Computed values

crystal & system & method & remark & isotropic hyperfine parameter for ⁶⁹Ga [MHz] & ⁶⁹Ga hyperfine tensor principal component with the smallest absolute value [MHz] & gallium-69 principal hyperfine parameter A of intermediate magnitude [MHz] & largest-magnitude principal component of the gallium-69 hyperfine interaction [MHz] \\
\hline
amorphous-phase Ga2O3 & Ga atom (neighbours O at 1.86, 1.88, 1.91, 2.02 and 2.06 Å; nearest metal Ga at 2.90 Å; 4.49 Å from the defect) at an O vacancy holding one H (charge 0; as H on metal; the missing O was bonded to 3 Ga; nearest metals Ga at 1.4 Å, Ga at 1.8 Å, Ga at 2.6 Å, Ga at 3.4 Å and Ga at 3.5 Å) & r²SCAN & not checked against measurements; a learned potential made the glass; this method's Ga and In couplings were 30 to 70% too small in two measured radicals; the isotropic part lacks core polarization; this form is never the stable one in HSE06 & 38.5 & 34.6 & 35.6 & 45.2 \\
amorphous InGaZnO4 (cooled at 3 K/ps) & Ga atom (neighbours O at 1.85, 1.91, 2.00, 2.01 and 2.06 Å; nearest metal In at 3.03 Å; 2.21 Å from the defect) at interstitial H (charge 0; as H on metal; nearest metals Zn at 1.8 Å, Ga at 2.2 Å, Zn at 2.4 Å, Zn at 2.6 Å and Ga at 2.7 Å) & r²SCAN & a learned potential made the glass; this method's Ga and In couplings were 30 to 70% too small in two measured radicals; the isotropic part lacks core polarization; this form is never the stable one in HSE06 & -86.7 & -84.2 & -86.0 & -89.9 \\